Computed values

Calculations on an N atom (bonded to 2 C and Zr, and to Zn of the surface) of intact adsorbed ZrCp(NMe2)3 on bare a-InGaZnO4 (adsorbed at an areal density of 0.86/nm²) with PBEsol ΔSCF on r²SCAN+rVV10 geometries (remark: not checked against measurements; one small patch, and a learned potential made the glass; at best metastable, as a reacted form is lower) yield a N 1s CLS relative to gas-phase ZrCp(NMe2)3 reference (N bonded to 2 C and Zr, mean over 3 atoms) of 1.34 eV.

Calculations on the gas-phase reaction Ru(Me-amd)3 + H2O → Ru(OH)(Me-amd)2 + HMe-amd (Me-amd: N,N'-dimethylacetamidinato) with transition-state theory on PBE0-D3(BJ) (remark: not checked against measurements; the saddle lies below the separated products; the barrier from the reactants' complex may be much higher) yield a base-10 logarithm of the per-molecule reaction rate in s⁻¹ at 200 °C and p(co-reactant) = 100 Pa of -1.1, a base-10 logarithm of the per-molecule reaction rate in s⁻¹ at 300 °C and p(co-reactant) = 100 Pa of 0.4 and a base-10 logarithm of the per-molecule reaction rate in s⁻¹ at 400 °C and p(co-reactant) = 100 Pa of 0.8.

With RPBE//r²SCAN+rVV10, we obtain for Nb(110) slab, initially bare, with F surface coverage of 26.1 atoms per square nanometre (0.92 nm² supercell) (remark: a rebuilt layer, which a real surface needn't reach; r2SCAN+rVV10 missed its lab check on level shifts) an electron work function of 5.18 eV and a change in surface work function compared with the surface before modification of 0.80 eV.

With r²SCAN+rVV10, we obtain for the band of the antisymmetric Si-C stretch of CH3 bonded to Si (mixed with the rock of CH3 bonded to Si; 2 modes per cell) at the reacting site after the step N-H* + SiMe3(NMe2) → N-SiMe3* + HNMe2 on (NH2 + H)/GaN(10-10) at full coverage (one NH2 atop each surface Ga, one H atop each surface N) (1.0 nm² surface cell) (remark: the product may have lower forms) a lowest harmonic frequency in the band of 672 cm-1 and a position of the band's highest-lying mode in the harmonic approximation of 687 cm-1.

With r²SCAN+rVV10, we obtain for one Ne atom in amorphous-phase TiSi2O6 (site of lowest insertion energy in one supercell, nearest atom of the unperturbed glass 3.12 Å from its center, tightest contact Ne–O 3.12 Å) (remark: not checked against measurements; a learned potential made the glass) an E_sol (vs. free gas, < 0 if bound) of -0.15 eV and a zero-point vibrational energy (ZPVE) correction to the solution energy of 0.01 eV.

Calculations on an Al_Y center in cubic yttrium(III) oxide in Ia-3 (6-fold O-coordinated Y site, mean distance 2.28 Å, total magnetic moment 2 μB for q = +2 and 1 μB for q = +1) with HISS (remark: this method missed its lab check) yield a double donor level (2+/+) above E_v of 1.16 eV and a double donor level (2+/+) below E_c of 5.26 eV.

With r²SCAN on HSE06 geometries, we obtain for Ge on La's site next to interstitial O in hexagonal La2O3 in P-3m1 (charge 0, spin 1/2, about C1 symmetry, nucleus: O with 1 O at 2.19 Å and 5 La at 2.49 to 2.88 Å, with the most spin) (remark: this charge is never the stable one; in a test radical the isotropic part was over 25% off the all-electron value) an a_iso(¹⁷O) of -110 MHz and a ¹⁷O dipolar hyperfine coupling T (A∥ = a_iso + 2T) of -82.2 MHz.

With DFT (r2SCAN), we obtain for H_i-H_i in bixbyite scandium(III) oxide (charge state 0, C1 symmetry) (remark: the structure may be metastable in r2SCAN) a bond length r(H–H) in the defect center of 0.740 angstrom and a total spin moment m_spin of 0 μ_B.

Calculations on randomly distributed substitutional Co on Ru sites in hexagonal ruthenium metal in P63/mmc (3.1 per 100 host sites, ferromagnetic initial configuration) with DFT-PBEsol yield a mean absolute local magnetic moment of 0.00 μ_B and a max. abs. site magnetic moment of 0.37 μ_B.

With harmonic transition-state theory on RPBE//rev-vdW-DF2, we obtain for the reaction SiOC(CH3)(CHC(CH3)(O))* → acac* + Si* on Sc/Si-terminated ScSi(010) (axes c < a < b) (acac: acetylacetonate) a lg(k_fwd/s⁻¹) at 200 °C of 11.8, a lg(k_fwd/s⁻¹) at 300 °C of 12.0, a lg(k_fwd/s⁻¹) at 400 °C of 12.2 and a base-10 logarithm of the per-site reverse rate constant in s⁻¹ at 300 °C and unit coverages of 1.6.

Calculations on the reaction Si-Si + CH3OH → Si-OCH3 + H-Si of one molecule with one Si-Si bond in hydrogenated amorphous silicon, with 10% H (modelled as H12Si108) (at one 2.38 Å bond picked as typical, with the attacked Si bonded to 4 Si, and the leaving Si to 4 Si at angles of 96°, 110° and 131° to the bond) with PBE0-D3(BJ) on r²SCAN+rVV10 geometries (remark: a learned potential made the glass; the highest of 2 saddles) yield a computed gamma-point energy gap of the simulation cell at the TS geometry of 2.08 eV.

With PBEsol on HSE06 geometries, we obtain for a Ca_Al center in aluminum nitride (0 charge state, S = 1/2, symmetry close to Cs) a total aluminum spin population of 0.01 electrons, a total calcium spin population of 0.05 electrons and a total nitrogen spin population of 0.94 electrons.